wurtzite-type Al0.67Sc0.33N(0001) capacitor with Ti-terminated TiN(111) electrodes at zero bias, 12 cation layers thick, ordered alloy with minority cations in zigzag chains, rock-salt TiN strained to match the film, abrupt interfaces, single domain
functional: r2SCAN+rVV10
remark: not checked against measurements
minimum principal strain of the electrode matched to the film (tensile positive): -5.6 %
major principal strain imposed on the electrode to fit the film (positive in tension): -5.1 %